Computed values

MoOCl4 adsorbed on dehydrated a-SiO2 with strained, exposed Si sites and a free OH density of 1.4 nm⁻², coverage 0.69 per nm², reacted: its Mo on 1 O, its O on 1 Si, inserted into a surface bond, and in the surface 1 Si-O bond opened
functional: r2SCAN+rVV10
remark: this method missed its lab check; one small patch, and a learned potential made the glass; the surface is metastable, as it has a lower form; other products may be lower
adsorption energy with surface reaction, referenced to the gas-phase molecule (exothermic negative): -1.60 eV

HCOOH on Si(100)(2×1) with a single NH2 and a single H on each dimer, the NH2 groups aligned on one side of the row, coverage 0.85 per nm², reacted: 1 of its O on 1 Si, its C on 1 Si, inserted into a surface bond, and in the surface 1 Si-Si bond opened
functional: RPBE-D3//r2SCAN+rVV10
remark: not checked against measurements; other products may be lower
adsorption energy with surface reaction, referenced to the gas-phase molecule (exothermic negative): -0.54 eV